First-principles data

## KCdP [P63/mmc]
r²SCAN+rVV10 results
shear modulus G: 24 GPa
elastic modulus (E): 59 GPa

## Ho3Pd4Ge4 [Immm]
PBE results
shear modulus G: 58 GPa
elastic modulus (E): 149 GPa

## BaAgSb [P63/mmc]
r2SCAN results
shear modulus G: 29 GPa
elastic modulus (E): 70 GPa

## KCuSb2Se4 [Cmcm]
r²SCAN+rVV10 results
shear modulus G: 19 GPa
elastic modulus (E): 49 GPa